Simulation summary

Crystal; Space group; Case; Theory; Remark; Result
cubic CeO2; -; cerium-site molybdenum, dopant-favourable growth limit, (Δμ_Mo, Δμ_Ce) = (-0.45, -5.29) eV with respect to the elements; r2SCAN with HSE06 band edges; not checked against measurements; "formation energy at the VBM for charge state +2 -4.25 eV; formation energy at the VBM for charge state 0 1.71 eV; formation energy for E_F in the middle of the band gap -0.63 eV"
(CH)_Se in free-standing monolayer 2H-MoSe2; -; -; r2SCAN+rVV10; "a carrier spreads over the cell; not checked against measurements"; formation energy when neutral (from graphite, H2 gas and solid Se) 2.41 eV
amorphous InGaZnO4 with a low mass density of 4.75 g cm⁻³; -; "O atom (bonded to 2 In and 1 Ga; 3.17 Å from the defect) at an O vacancy holding one H (charge +1; as H on metal; the missing O was bonded to 1 In, 2 Ga and 1 Zn; nearest metals Ga at 1.9 Å, Ga at 2.2 Å, In at 2.3 Å, Zn at 2.5 Å and Ga at 3.0 Å)"; r2SCAN meta-GGA; "such values missed their lab check; a learned potential made the glass"; "C_Q (e²qQ/h) of ¹⁷O 6.34 MHz; electric field gradient asymmetry parameter 0.28"
4H-SiC(11-20) that is otherwise covered with H; -; "reaction BH3(g) → BH2* + H* (dissociative adsorption; BH2 goes to the C atom and H to the Si atom) at two bonded surface atoms (bare Si and bare C), surface supercell of 1.07 nm²"; r2SCAN+rVV10; -; "interatomic distance of the newly created B-C bond in the reaction product 1.55 Å; interatomic distance of the newly created H-Si bond in the reaction product 1.49 Å"
wurtzite AlN with 33.3% Gd on the cation sublattice; -; fully relaxed, single Al32Gd16N48 SQS; DFT (PBEsol); -; longitudinal acoustic velocity along c (open circuit) 6.72 km s⁻¹
gas-phase dissociation HfCpF2⁻ → HfCpF + F⁻; -; -; ωB97M-V//ωB97X-D3(BJ); "not checked against measurements; spin-contaminated"; reaction energy for dissociation at 0 K 3.82 eV
sandwich of non-crystalline Al2O3 between TaN(001) slabs (oxygen content raised by 4.8 atoms per nm²); -; "O atom (bonded to 3 Al at 1.81 to 1.86 Å; 5.1 Å into the amorphous Al2O3 from the electrode's outer plane) in a stack"; LAK ΔSCF on r2SCAN geometries; "atoms' shifts narrowly missed their lab check; one small model of the interface; the stack has a lower, rebuilt form; the oxide's binding energies are probably too high"; binding energy of the oxygen 1s core level from the Fermi energy, calibrated using one experimental line 532.28 eV
bare amorphous HfO2; -; ligand transfer O* + TiF4 → O-TiF3* + F*, which hands F to a top Hf atom (originally bonded to 5 O), 1.19 nm² cell; r2SCAN+rVV10; one patch of a glass that a learned potential made; "fluorine-hafnium distance in the transition-state geometry, for the bond that forms 1.94 Å; titanium-oxygen distance in the transition-state geometry, for the bond that forms 1.88 Å; titanium-fluorine distance in the transition-state geometry, for the bond that breaks 2.76 Å; ν_imag of the transition state (lower bound) 46 cm⁻¹"
gas-phase ion-pair formation e⁻ + AlF3(thf) → AlF3⁻ + THF⁺ + e⁻; -; thf: tetrahydrofuran; r2SCAN-D4//ωB97X-D3(BJ); not checked against measurements; reaction threshold energy from thermochemistry at 0 K 9.55 eV
isolated neutral Os–Os atom pair; -; zero of energy at infinitely separated atoms, lowest electronic state obtained; scalar-relativistic Hartree-Fock; not checked against measurements; pair interaction energy at an interatomic distance of 1 Å 294.4 eV
amorphous Ga-Zn oxide (Ga:Zn = 2:1); -; "Ga atom (bonded to 4 O; 3.39 Å from the defect) at an O vacancy holding one H (charge -1; as H on metal; the missing O was bonded to 3 Ga; nearest metals Ga at 1.4 Å, Ga at 1.6 Å, Ga at 2.2 Å, Ga at 3.4 Å and Zn at 3.4 Å)"; r2SCAN meta-GGA; "such values missed their lab check; a learned potential made the glass; metals trap two of the electrons, and in HSE06 such forms are almost never as stable as charge +1"; "⁷¹Ga C_Q 19.2 MHz; electric field gradient asymmetry parameter 0.62"
isolated system of one neutral sodium atom and one neutral tungsten atom; -; head-on approach along the lowest potential curve found, at the stated c.m. energy; scalar-relativistic r2SCAN; not checked against measurements; "r_min at 300 eV 0.740 Å; r_min at 1000 eV 0.527 Å; r_min at 3000 eV 0.3621 Å"
α-Al2O3; R-3c; interstitial Rh, net spin 0 μB at charge +3 and 1 μB at charge +2, in a metastable form at charge +2; HSE06 hybrid DFT; "from an extrapolated curve; such barriers missed their lab check, and real ones can be far lower"; classical electron trapping barrier from configuration-coordinate potential energy curves, defect charge +3 before capture 1.30 eV
Al/Al via interface, fcc (111) on both sides, with 3.2 O atoms/nm² at the interface; -; written bottom/top, close-packed rows ∥, the two leads aligned with each other; PBEsol + Landauer transport; "the same calculation in r2SCAN missed its lab check on sharp joins of pure metals; an idealized interface"; "Sharvin-corrected specific resistance 0.226 fΩ m²; mean electron reflectivity 25.0 %; area-normalized Landauer conductance 1.107 ×10¹⁵ S/m²"
amorphous In-Ga-Zn oxide (In:Ga:Zn = 3:1:1); -; "O atom (bonded to 4 In; 3.74 Å from the defect) at interstitial H (charge +1; as a hydroxyl; nearest metals Zn at 2.4 Å, Zn at 2.4 Å, In at 2.6 Å, Zn at 2.8 Å and Zn at 2.9 Å)"; HSE06 on r2SCAN geometries; "such values missed their lab check; a learned potential made the glass"; C_Q (e²qQ/h) of ¹⁷O 3.22 MHz
gaseous As2H4; -; name: diarsane; PBE0-D3(BJ)//ωB97X-D3(BJ); not checked against measurements; "adiabatic electron affinity (AEA) 0.13 eV; anion vertical electron detachment energy (VEDE) 0.84 eV"